[PET-OMat-S (machine-learned potential)] AgCuAu3Sn3 in P3m1, (10-10) in-plane biaxial strain of +3%, no out-of-plane cell relaxation: strain-induced change in total energy = 18.78 meV/atom, mean biaxial stress (tension positive) = 4.240 GPa
[r2SCAN] ordered W1.5Mo0.5CuAl5 in P4/mmm, biaxially strained by -1% in the (001) plane: strain-induced change in total energy = 3.774 meV/atom, mean biaxial stress (tension positive) = -4.137 GPa
[r2SCAN] SnPb4Se5 in R-3m, uniaxial ε_[1-100] = +2.4%, ε_⊥ = 0: strain-induced change in total energy = 4.357 meV/atom, applied uniaxial stress (σ > 0 for tension) = 2.007 GPa
[PET-OMAD-S (machine-learned potential)] InWN3 in Pmc21, biaxially strained by +3% in the (001) plane: strain-induced change in total energy = 15.94 meV/atom, mean biaxial stress (tension positive) = 6.029 GPa
[CHGNet 0.3.0 (machine-learned potential)] Hg6TeS3Se2, isolated sheet, both in-plane lattice constants changed by +0.8%: strain-induced change in total energy = 0.328 meV/atom, mean in-plane stress (σ_xx + σ_yy)/2 (negative in compression) = 0.186 N/m
[GFN1-xTB (tight binding)] MoPd7 in I4/mmm, (100) in-plane biaxial strain of -2.25%, no out-of-plane cell relaxation: strain-induced change in total energy = 16.15 meV/atom, mean biaxial stress (tension positive) = -7.885 GPa
[PBEsol+U] Cs2UO4 in Cmmm, +2% [100] uniaxial strain: strain-induced change in total energy = 0.593 meV/atom, applied uniaxial stress (σ > 0 for tension) = 0.366 GPa
[MACE-MPA-0 (machine-learned potential)] Ti2Nb4Mo8AlAg in C2/m, +0.8% [100] uniaxial strain: strain-induced change in total energy = 0.432 meV/atom, applied uniaxial stress (σ > 0 for tension) = 0.997 GPa